Calculated properties

| compound | system | method | remark | result |
|---|---|---|---|---|
| the reaction Rh(CH2CHCH2)(CO)2* → Rh(CO)2* + CH2CHCH2* on Rh(111) | - | harmonic transition-state theory on rev-vdW-DF2 | this method missed its lab check on barriers; a ligand is bound by another atom than usual; DFT didn't follow the whole path | log10 of the reverse rate constant in s⁻¹ at 300 °C, per site at unit coverages 6.9 |
| reaction HfCp2(NH)* + H* → HfCp(NH)* + CpH* on Hf/N-terminated HfN(100) | - | harmonic transition-state theory on optB88-vdW//rev-vdW-DF2 | the same calculation in rev-vdW-DF2 missed its lab check on barriers; the saddle is only one stage's, and another may be higher; the barrier may be far too high, as the path may not begin at the reactant's lowest pose; DFT didn't follow the whole path | log10 of the reverse rate constant in s⁻¹ at 300 °C, per site at unit coverages 0.0 |
| reaction Ir(EtCp)(chd)* + O* → Ir(cyclo[CH2CHCHCHCHCH])(EtCp)* + OH* on Ir(111) | chd: 1,3-cyclohexadiene | harmonic transition-state theory on RPBE//rev-vdW-DF2 | an adsorbate's ring lies on the surface, and has nearly left its metal | log10 of the reverse rate constant in s⁻¹ at 300 °C, per site at unit coverages -3.7 |
| reaction Ru(CH3)Cp(CO)2* → Ru(CH3)(CO)2* + (Cp)* on Ru(0001) | - | harmonic transition-state theory on RPBE//rev-vdW-DF2 | a ligand is bound by another atom than usual; it probably has a faster way to split; DFT didn't follow the whole path | log10 of the reverse rate constant in s⁻¹ at 300 °C, per site at unit coverages -2.1 |
| reaction CuI* + H* → Cu* + HI* on Al-terminated θ-CuAl2(001) precovered with 19.2 H per nm² | lateral cell area: 1.46 nm² | harmonic transition-state theory on rev-vdW-DF2 | this method missed its lab check on clean surfaces' barriers; the surface itself rearranges; the layer rearranges into a higher form than its reference, and a lower one may exist; the path's real top is probably higher; only an estimate, as no saddle converged | log10 of the reverse rate constant in s⁻¹ at 300 °C, per site at unit coverages 8.2 |
| the reaction Mo((CH3)3CNH)((CH3)3CN)(NH2)* → Mo((CH3)3CNH2)((CH3)3CN)(NH)* on Mo/N-terminated β-Mo2N(001) | - | harmonic transition-state theory on RPBE//rev-vdW-DF2 | - | log10 of the reverse rate coefficient in s⁻¹ at 300 °C 8.6 |
| elementary step *SiH3Cl → *SiH3 + *Cl on Si-terminated C54-TiSi2(111) in the presence of 3.7 preadsorbed N(CH3)2 per nm² | lateral cell area: 1.36 nm² | harmonic transition-state theory on optB88-vdW//rev-vdW-DF2 | the same calculation in rev-vdW-DF2 missed its lab check on clean surfaces' barriers; the layer rearranges into a higher form than its reference, and a lower one may exist | log10 of the reverse rate constant in s⁻¹ at 300 °C, per site at unit coverages 3.8; log10 of the reactive sticking probability at 300 °C, assuming no blocking by the layer -8.1 |
| the reaction AlClI3* → AlI3* + Cl* on Al-terminated NiAl(100) | - | harmonic transition-state theory on rev-vdW-DF2 | this method missed its lab check on barriers | log10 of the reverse rate constant in s⁻¹ at 300 °C, per site at unit coverages 11.3 |
| cyclo[CH2CH2CH2CH2CH2]* dissociation to cyclo[CH2CH2CH2CH2CH]* + H* over the Sc/Si-terminated (010) surface of ScSi (indexed with c < a < b) | - | harmonic transition-state theory on RPBE//rev-vdW-DF2 | - | log10 of the reverse rate constant in s⁻¹ at 300 °C, per site at unit coverages 3.6; log10 of the reaction probability per incident gas molecule at 300 °C -15.3 |
| reaction MoCp2Cl2* + Al(CH3)3* → MoCp2Cl* + Al(CH3)3Cl* on Mo(110) | - | harmonic transition-state theory on r2SCAN+rVV10//rev-vdW-DF2 | the same calculation in rev-vdW-DF2 missed its lab check on barriers; a pose with a barely broken bond is lower; an adsorbate's ring lies on the surface, and has nearly left its metal; the barrier may be far too high, as the path may not begin at the reactant's lowest pose; only an estimate, as no saddle converged | log10 of the reverse rate constant in s⁻¹ at 300 °C, per site at unit coverages -11.7 |
| the reaction Mo(C6H6)2* → Mo(cyclo[CCHCHCHCHCH])(C6H6)* + H* on Si-terminated tetragonal MoSi2(112) | - | harmonic transition-state theory on RPBE//rev-vdW-DF2 | the barrier may be too low, as DFT didn't follow the whole path; the barrier may be far too high, as the top wasn't joined to the reactant; no saddle, as the path falls straight to the products | log10 of the reverse rate constant in s⁻¹ at 300 °C, per site at unit coverages -9.4; log10 of the reaction probability per incident gas molecule at 300 °C -11.1 |
| SiH3CH3* dissociation to SiH2CH3* and H* on the Ni/Si-terminated NiSi(111) surface at a preadsorbed Cl coverage of 6.9 nm⁻² | lateral cell area: 1.16 nm² | harmonic transition-state theory on rev-vdW-DF2 | this method missed its lab check on clean surfaces' barriers; the layer rearranges into a higher form than its reference, and a lower one may exist; the saddle has no imaginary mode on a rigid slab; the surface itself rearranges | log10 of the reverse rate constant in s⁻¹ at 300 °C, per site at unit coverages 8.4 |
| RhF4* dissociation to RhF3* and F* on the Al/Rh-terminated RhAl(110) surface at a preadsorbed C coverage of 7.9 nm⁻² | lateral cell area: 1.01 nm² | harmonic transition-state theory on rev-vdW-DF2 | this method missed its lab check on clean surfaces' barriers; the surface itself rearranges; a bond is so stretched that an adsorbate may be little more than its pieces; the layer rearranges into a lower form than its reference; an adsorbed state may be short-lived; the layer rearranges into a higher form than its reference, and a lower one may exist; the layer has a lower arrangement that the search missed; counts from the reactant's rearranged layer; may include a further rebuilding of the surface; the layer is metastable; no saddle was found on the path; further bonds break past the saddle | log10 of the reverse rate constant in s⁻¹ at 300 °C, per site at unit coverages -4.5 |
| surface AlH(CH3)2 splitting into AlH(CH3) and CH3, all adsorbed, on Al/Sc-terminated Al3Sc(111) precovered with 8.6 Br per nm² | lateral cell area: 1.16 nm² | harmonic transition-state theory on RPBE//rev-vdW-DF2 | an adsorbed state may be short-lived; no saddle, and the path may rise further | log10 of the reverse rate constant in s⁻¹ at 300 °C, per site at unit coverages 13.1 |
| Ru(C2H5)Cl(CO)3* + H* → RuCl(CO)3* + C2H6* on RuAl(110) (Al/Ru termination) | - | harmonic transition-state theory on RPBE//rev-vdW-DF2 | - | log10 of the reverse rate constant in s⁻¹ at 300 °C, per site at unit coverages -2.2 |
| splitting of surface-bound Si3H8 into adsorbed SiH3SiHSiH3 and one hydrogen adatom on the silicon-terminated (10-12) face of NbSi2 precovered with 6.5 bromine atoms per square nanometer | lateral cell area: 1.53 nm² | harmonic transition-state theory on RPBE//rev-vdW-DF2 | the surface itself rearranges; the layer rearranges into a higher form than its reference, and a lower one may exist; an adsorbed state may be short-lived; the barrier may be far too high, as the top wasn't joined to the reactant; getting through the layer probably has a higher barrier; no saddle, as the path falls straight to the products | log10 of the reverse rate constant in s⁻¹ at 300 °C, per site at unit coverages 3.5 |
| SiH3Cl* → SiH3* + Cl* on CoSi(100) (Co/Si-terminated) with 1.3 nm⁻² of preadsorbed N,N'-diisopropylacetamidinate | 1.56 nm² cell, iPr-amd: N,N'-diisopropylacetamidinate | harmonic transition-state theory on RPBE//rev-vdW-DF2 | the barrier may be too high, as the path starts above the reactants' lowest state | log10 of the reverse rate constant in s⁻¹ at 300 °C, per site at unit coverages 3.6; log10 of the reactive sticking probability at 300 °C, assuming no blocking by the layer -6.8 |
| WOF4* → WOF3* + F* on O-precovered, Si-terminated tetragonal WSi2(112) (12.1 O/nm²) | lateral cell area: 1.24 nm² | harmonic transition-state theory on rev-vdW-DF2 | this method missed its lab check on clean surfaces' barriers; the surface itself rearranges; the layer rearranges into a higher form than its reference, and a lower one may exist; the barrier may be too high, as the path starts above the reactants' lowest state; may include a further rebuilding of the surface; DFT didn't follow the whole path; an earlier saddle may be higher | log10 of the reverse rate constant in s⁻¹ at 300 °C, per site at unit coverages -1.6 |
| scission of surface-bound SiH3SiH2SiH2 into surface-bound SiH3SiH2 and SiH2 on the Si/Ti termination of Ti5Si3(0001) | - | harmonic transition-state theory on rev-vdW-DF2 | this method missed its lab check on barriers; the program warned about an electronic state; only an estimate, as no saddle converged | log10 of the reverse rate constant in s⁻¹ at 300 °C, per site at unit coverages -0.9 |
| the reaction Ta(CH3O)4(NH2)* → Ta(CH3O)4* + NH2* on N-terminated ε-TaN(10-11) | - | harmonic transition-state theory on r2SCAN+rVV10//rev-vdW-DF2 | the same calculation in rev-vdW-DF2 missed its lab check on barriers | log10 of the reverse rate constant in s⁻¹ at 300 °C, per site at unit coverages -4.4 |
| dissociation of adsorbed SiH3CH3 into adsorbed SiH2CH3 and adsorbed H on the Si-terminated (011) surface of PtSi (b < a < c setting) precovered with 15.8 Si per nm² | lateral cell area: 1.58 nm² | harmonic transition-state theory on r2SCAN+rVV10//rev-vdW-DF2 | the same calculation in rev-vdW-DF2 missed its lab check on clean surfaces' barriers; the surface itself rearranges; the layer rearranges into a lower form than its reference; an adsorbed state may be short-lived; the search may have missed a lower arrangement of the layer | log10 of the reverse rate constant in s⁻¹ at 300 °C, per site at unit coverages -3.6 |
| reaction BC* → B* + C* on Al/Co-terminated CoAl(110) | - | harmonic transition-state theory on r2SCAN+rVV10//rev-vdW-DF2 | the same calculation in rev-vdW-DF2 missed its lab check on barriers; the saddle has no imaginary mode on a rigid slab; the slab's lower magnetic state isn't used | log10 of the reverse rate constant in s⁻¹ at 300 °C, per site at unit coverages -2.2 |
| the reaction SiH2Cl2* → SiH2Cl* + Cl* on Si-terminated Mo3Si(110) precovered with 3.0 CO per nm² | 1.35 nm² cell | harmonic transition-state theory on r2SCAN+rVV10//rev-vdW-DF2 | the same calculation in rev-vdW-DF2 missed its lab check on clean surfaces' barriers | log10 of the reverse rate constant in s⁻¹ at 300 °C, per site at unit coverages 10.0; log10 of the reactive sticking probability at 300 °C, assuming no blocking by the layer 0.0 |
| elementary step SiH3Cl(ads) → SiH3(ads) + Cl(ads) on CO-precovered (5.7 nm⁻²) δ-Ni2Si(100) with Ni termination, indexed in the b < a < c setting | lateral cell area: 1.05 nm² | harmonic transition-state theory on optB88-vdW//rev-vdW-DF2 | the same calculation in rev-vdW-DF2 missed its lab check on clean surfaces' barriers; the layer rearranges into a higher form than its reference, and a lower one may exist; the barrier may be too high, as the path starts above the reactants' lowest state; no saddle was found on the path | log10 of the reverse rate constant in s⁻¹ at 300 °C, per site at unit coverages 5.9 |